DFT results

Task: estimate the r²SCAN result for trigonal PbSi7C8 [P3m1] (P = 20 GPa).
Answer: lowest optical phonon frequency at Γ (imaginary shown as negative) 58.89 cm-1

Q: What does GGA-PBEsol give for TiMoSi4 [Amm2] (+2.4% biaxial strain in the (100) plane)?
A: The density of electronic states g(E) within roughly 0.2 eV on either side of the Fermi level is 0.603 states/eV per atom, the E_strain is 8.432 meV atom⁻¹ and the mean in-plane stress (negative in compression) is 4.373 GPa.

Task: estimate the r2SCANh result for hexagonal cesium magnesium iodide [P6_3/mmc] (with the lattice vectors of CsMnI3).
Answer: calculated direct gap Eg,dir 4.420 eV
When unstrained CsMgI3 (CsNiCl3 type, P63/mmc) is measured, the band gap is 4.8 eV (approximate value).

Task: estimate the optB88-vdW result for α-tin monoxide (remark: doubtful: the pseudopotential, basis or grid may have caused an error; without LO-TO splitting).
Answer: maximum zone-center phonon frequency (no LO-TO splitting) 426 cm-1

Q: What does PET-OMAD-S (machine-learned potential) give for hexagonal TiSiC2 [P6_3mc] ((0001) plane strained biaxially by +2%, remaining dimensions unchanged)?
A: The lowest optical phonon frequency at Γ (imaginary shown as negative) is 113.8 cm-1.

Task: estimate the GGA-PBE result for GaScO3 [R3c].
Answer: heat of formation -2.64 eV/atom

Q: What does GGA-PBEsol give for WC-type niobium nitride (remark: without LO-TO splitting)?
A: The maximum zone-center phonon frequency (no LO-TO splitting) is 548 cm-1.

Q: What does GGA-PBE give for rhombohedral Li2TaNbO6 [R3] (under uniaxial strain of +2% in the [0001] direction, other dimensions fixed) (remark: doubtful)?
A: The average electron effective mass is 1.54 mₑ.

Q: What does DFT-LDA give for orthorhombic InB7P8 [Imm2]?
A: The density of electronic states g(E) within roughly 0.4 eV on either side of the Fermi level is 0.055 states/eV per atom.

Q: What does TPSS give for rhombohedral Mo4TiN5 [R-3m]?
A: The density of electronic states g(E) within roughly 0.2 eV on either side of the Fermi level is 0.598 states/eV per atom.

Q: What does rSCAN give for NiAs-type magnesium selenide?
A: The volume is 20.4 Å³ per atom.

Q: What does PBE+D3(BJ) give for trigonal tin ditelluride [P-3m1]?
A: The density of electronic states g(E) within roughly 0.2 eV on either side of the Fermi level is 0.541 states/eV per atom and the average Fermi velocity is 9.340 10⁵ m/s.

Q: What does r²SCAN give for orthorhombic HfTiSe4 [Cmmm] (+1.5% axial strain in the [100] direction)?
A: The volume is 24.6 Å³ per atom.

Q: What does PET-OMat-S+D3(BJ) (machine-learned potential) give for AuCuAl2O4 [P-6m2] (at 9 GPa)?
A: The volume is 10.1 Å³ per atom.

Task: estimate the DFT-LDA result for monoclinic Cu2Ga2SSe3 [C2].
Answer: mean bond length between the Ga site and its 4 nearest neighbours 2.379 Å

Q: What does r²SCAN give for orthorhombic NaNiMnO4 [Imma]?
A: The highest spin moment of any atom is 2.940 μB.

Task: estimate the HSE06@PBE result for rhombohedral K4InTaCl12 [R-3m] (-1.5% equibiaxial strain in (0001)).
Answer: calculated direct gap Eg,dir 3.084 eV

Task: estimate the GGA-PBEsol result for monoclinic HfZr4TiN6 [Pm].
Answer: calculated energy band gap 0.00 eV

Q: What does GGA-PBEsol give for tetragonal Mg2GeSiN4 [I-4] (remark: without LO-TO splitting)?
A: The maximum zone-center phonon frequency (no LO-TO splitting) is 807 cm-1.

Task: estimate the HSE result for rhombohedral Zn2STe [R3m].
Answer: calculated energy band gap 1.30 eV
Measurements on ZnS0.5Te0.5 (alloy) find a band gap of 2.36 eV.

Task: estimate the SevenNet-l3i5+D3(BJ) (machine-learned potential) result for rhombohedral Sc4GaN5 [R-3m].
Answer: elastic stiffness coefficient c44 101.1 GPa, Poisson's ratio (Voigt–Reuss–Hill average) 0.271, speed of sound (longitudinal, polycrystalline) 8.581 km/s, transverse elastic wave velocity in the polycrystal 4.812 km/s and elastic Debye temperature θD 719.4 K

Task: estimate the vdW-DF2 result for tetragonal BaNiS2 [P4/nmm] (-1% axial strain in the [110] direction) (remark: doubtful).
Answer: density of electronic states g(E) within roughly 0.2 eV on either side of the Fermi level 0.620 states/eV per atom

Q: What does RPBE give for tetragonal KYTi2O6 [P4/mmm] (P = 1.5 GPa)?
A: The calculated energy band gap is 1.71 eV.

Task: estimate the GGA-PBEsol result for tetragonal Ni4CuIn5 [P4/m].
Answer: heat of formation -0.10 eV/atom